Calculated properties

| crystal | case | functional | contribution of calcium 4s atomic orbitals to the molecular orbital holding the excess electron in the relaxed anion [%] | share of the attached electron's orbital in the relaxed anion not accounted for by the isolated atoms' occupied shells [%] | rms radius of the added electron's orbital at the anion equilibrium geometry [Å] |
|---|---|---|---|---|---|
| gaseous Ca(O2CH)2 | name: bis(formato)calcium | ωB97M-V//ωB97X-D3(BJ) | 52 | 43 | 3.2 |